r²SCAN+rVV10 run on NaCl-type MgO supercell (16 f.u.) with 1 Ga and 1 Li substituting for Mg, most stable of the configurations tested, unstressed I4/mmm structure (remark: not checked against measurements) finished: effective coordination number (ECN) of lithium = 5.9, greatest distance of any Li atom from its ideal site = 0.00 Å, average bond length d_av of Ga = 2.013 Å, shortest Ga–X bond (X = any bonded atom) = 1.972 Å, effective coordination number (ECN) of gallium = 6, greatest distance of any Ga atom from its ideal site = 0.00 Å